At the r²SCAN+rVV10//rev-vdW-DF2 level, the dissociation of adsorbed CH$_{3}$CH$_{2}$C into adsorbed CH$_{3}$CHC and H on Ru(10$\bar{1}$1) (remark: not checked against measurements) shows an energy change of the surface reaction, each species adsorbed on its own of -0.08 eV.
At the HSE level, interstitial F next to interstitial H in InGaZnO4 (P2/m) (Ga and Zn ordered in rows, charge +1, spin 1/2, about C1 symmetry, nucleus: O with 1 Ga at 1.91 Å and 2 Zn at 2.01 to 2.02 Å, with the most spin) (remark: a lower, rearranged state exists) shows an oxygen-17 hyperfine interaction tensor eigenvalue closest to zero of 35.6 MHz, an intermediate-magnitude principal value of the ¹⁷O hyperfine tensor of 35.8 MHz, a ¹⁷O principal hyperfine coupling constant (largest in magnitude) of -250 MHz and a core-polarisation term of the isotropic ¹⁷O HFCC of 82.4 MHz.